## monoclinic C2Mo3Tc in P21, #4
r2SCAN meta-GGA results
bulk modulus B_0: 312 GPa

## orthorhombic CrRu2 in Cmcm, #63
r2SCAN meta-GGA results
bulk modulus B_0: 242 GPa